According to r2SCAN meta-GGA, gallium incorporated on the silicon sublattice (site 2 of 4) in orthorhombic Mo3Ti4HfSi8 [Pmm2, no. 25] (1 in every 16 substituted) has an average DOS within approximately ±0.4 eV of the Fermi level of 0.533 states/eV per atom.
At the HSE06 hybrid DFT level, gold incorporated on the palladium sublattice (next to 3 Pb and 6 Yb) in hexagonal PbPdYb [P-62m, no. 189] (11.1% Au substitution) shows an average DOS within approximately ±0.4 eV of the Fermi level of 0.440 states/eV per atom.
According to r2SCAN meta-GGA, a neutral scandium vacancy (site 1 of 3) in orthorhombic Sc5As4Se [Immm, no. 71] (supercell of 30 atoms) has an average DOS within approximately ±0.4 eV of the Fermi level of 0.129 states/eV per atom.
At the mBEEF level, a neutral Mg vacancy in MgYNi4 [F-43m] (24-atom cell) shows an average DOS within approximately ±0.4 eV of the Fermi level of 0.806 states/eV per atom.
At the DFT (PBEsol) level, trigonal V7SiAl4C4 [P-3m1, no. 164] (pair in the middle configuration) shows an average DOS within approximately ±0.4 eV of the Fermi level of 0.579 states/eV per atom and a pair association energy (negative favors association) of 0.541 eV.
At the HSE03 level, a neutral Ru-on-Nb antisite in TiNb2Ru6Al3 [I4/mmm] (24-atom cell) shows an average DOS within approximately ±0.4 eV of the Fermi level of 0.397 states/eV per atom.
According to DFT (PBEsol), titanium incorporated on the aluminum sublattice in L21 AlRu2Nb (1 in every 8 substituted) has an average DOS within approximately ±0.4 eV of the Fermi level of 0.211 states/eV per atom.
At the HSE12 level, gallium incorporated on the aluminum sublattice (site 4 of 4) in trigonal Al8Mg3Ca [P3m1, no. 156] (1 in every 24 substituted) shows an average DOS within approximately ±0.4 eV of the Fermi level of 0.359 states/eV per atom.